Formula	Space group	Method	Formation energy [eV per atom]
CoNb2W	No. 166	PET-OMat-S (machine-learned potential)	0.31